Computed values

## Eu<sub>2</sub>FeH<sub>6</sub> (Fm-3m)
LC-ωPBE results
magnetic moment: 1.56 μ_B/atom

## FeAuF<sub>6</sub> (R-3)
r2SCANh results
magnetic moment: 0.38 μ_B/atom

## MnSnTaS<sub>6</sub> (P3m1)
optPBE-vdW results
magnetic moment: 0.33 μ_B/atom

## Pb<sub>2</sub>NiF<sub>6</sub> (P-3)
HSE06 results
magnetic moment: 0.22 μ_B/atom

## MnPb<sub>2</sub> (I4/mcm), +4.5% shear strain between [110] and [001]
PBEsol results
magnetic moment: 0.00 μ_B/atom

## NaLi<sub>2</sub>MoF<sub>6</sub> (R-3), -1.5% uniaxial strain along [0001]
r²SCAN results
magnetic moment: 0.30 μ_B/atom

## RbMoSO6 (P312)
r2SCAN-L results
magnetic moment: 0.11 μ_B/atom

## CoNiCuIn (Pmmm)
PBEsol+SOC results
magnetic moment: 0.28 μ_B/atom